First-principles data

Within HSEsol, the (010) surface of InAl3AsSb3 (Cm) (8.7 Å film) is found to have a calculated Eg (direct) of 1.758 eV.

The Si_Ga defect in FeNiGa₂ (P4/mmm, #123) (substituted fraction x = 1/16) was studied in DFT (PBEsol), where its substitutional energy equals -0.43 eV.

TaNbSnO₆ (C2, #5) was studied in HSE06 hybrid DFT, where its ΔE_mix vs. C2/c Ta₂SnO₆ and C2/c Nb₂SnO₆ equals 0.672 meV atom⁻¹.

A thin film exposing the (001) face of Fe₂AgS₃ (t ≈ 11 Å, outermost S atoms replaced with Se) was studied in PBEsol+DMFT, where its calculated E_gap equals 0.00 eV.

Within HSE06 hybrid DFT, the (110) surface of MgNi2Ga (P4/mmm) (4.1 Å film) (remark: doubtful) is found to have an electronic DOS in a window of about ±0.2 eV centered on the Fermi energy of 0.528 states/eV per atom.

Within HSE06 hybrid DFT, the Nb_Ga defect in delafossite copper gallium oxide (doped with 25% niobium) (remark: doubtful: differences from other cells or methods may come from unequal k-meshes, smearings or other settings) is found to have a maximum spin magnetic moment on a single atom of 0.997 μ_B.

The Se_Te defect in Nb₅Te₄ (I4/m, #87) (substituted fraction x = 1/12) was studied in r2SCAN meta-GGA, where its electronic DOS in a window of about ±0.4 eV centered on the Fermi energy equals 0.595 states/eV per atom.

MgScIr₂Ga₂ (P-3m1, #164) was studied in DFT (PBEsol), where its calculated E_gap equals 0.00 eV.

MnFe₅Pd₃Ni₃ (Cm, #8) was studied in DFT (PBEsol), where its unit cell dimension a equals 10.89 Å, its b lattice parameter equals 3.678 Å and its length of lattice vector c equals 8.146 Å.

Within r2SCAN meta-GGA, Pd₅Cu₄ (I4/mmm, #139) is found to have a ΔHf of -0.09 eV atom⁻¹.

Within r²SCAN+rVV10, the (110) surface of V4Cr5 (I4/mmm) (18.3 Å film) is found to have an electronic DOS in a window of about ±0.2 eV centered on the Fermi energy of 0.817 states/eV per atom.

Within DFT (PBEsol), HfTi₄MoN₆ (100) (C2/m, #12) (13.6 Å slab) is found to have a work function of 3.51 eV.

Within optB86b-vdW, XA-type Fe₂CoSi is found to have an electronic DOS in a window of about ±0.4 eV centered on the Fermi energy of 0.597 states/eV per atom, a spin polarisation near the Fermi level of 1.62 % and a maximum spin magnetic moment on a single atom of 2.598 μ_B.

tin sesquiselenide (0001) (R-3c, #167) (6.5 Å slab) was studied in HSE06 hybrid DFT (remark: doubtful: this k-mesh is coarse for a metal), where its electron affinity (EA) equals 4.22 eV.

Re substituting for W in WAlO4 (C2/m) (1 in 6) was studied in HSE06 hybrid DFT, where its unit cell dimension a equals 9.099 Å, its b lattice parameter equals 5.689 Å, its length of lattice vector c equals 4.556 Å, its average of the 6 shortest interatomic distances from the doping site equals 1.964 Å and its lattice volume change on a per-atom basis equals -0.223 %.

Within DFT (PBEsol), a neutral Bi-on-I antisite in a sheet of Bi2O2BrI (24-atom cell) (remark: doubtful) is found to have a work function of 5.60 eV.

Within r²SCAN+D3(BJ), HgIrCl6 (C2) is found to have an average volume per atom of 25.1 Å³/atom.

The Ra_Fr defect in FrScSe₂ (P6₃/mmc, #194) (substituted fraction x = 1/8) was studied in DFT-LDA (remark: doubtful), where its total spin moment ms of the cell equals 0.000 μ_B and its maximum spin magnetic moment on a single atom equals 0.000 μ_B.

Within DFT (PBEsol), Zr₂Mn₃Ge₄ (Fmmm, #69) is found to have a ΔHf of -0.50 eV atom⁻¹.

A neutral Mg interstitial in MgCu6Si2 (P4/mmm) (36-atom cell, from the pure elements) was studied in rev-vdW-DF2 (remark: doubtful: it includes the strain energy of another functional's geometry), where its ΔEf equals 0.86 eV.

Within TM, CsKLaBiSe4 (P2/m) (remark: doubtful) is found to have an electron band mass of 0.32 m_0.

Sb substituting for Se (next to 2 Cd and 2 Zn) in CdZn3Se4 (Amm2) (1 in 16) was studied in DFT (PBEsol), where its substitutional energy equals 2.49 eV.

The v_Mg× defect (site 3 of 3) in SrMg₆Ga₂ (P4/mmm, #123) (36-atom cell, chemical potentials of the pure elements) was studied in PET-OMat-S (machine-learned potential), where its ΔEf equals 1.04 eV.

LiScRu₂O₆ (Pmc2₁, #26) was studied in DFT (PBEsol), where its electronic DOS in a window of about ±0.4 eV centered on the Fermi energy equals 0.664 states/eV per atom.